First-principles data

a mean-field microkinetic model on optB88-vdW//rev-vdW-DF2 (worse than guessing on published processes) predicts that thermal atomic layer deposition of ruthenium on Ru(10-15) with Ru(C<sub>6</sub>H<sub>6</sub>)(CHD) as precursor and CH<sub>3</sub>OH as co-reactant (doses: 10 Pa for 2 s then 100 Pa for 10 s, with 5 s purges, chd: 1,3-cyclohexadiene) (remark: this model missed its lab check; every site acts as a step edge in the model; the precursor already loosens a ligand as it lands; the model has no sink for the precursor's carbon, so any that stays limits growth; no growth of Ru, with solid C favoured; that may be false, as this functional puts deposition too far uphill; not yet steady) has a net growth per cycle (GPC) of Ru at 300 °C of 0.00 atoms/nm².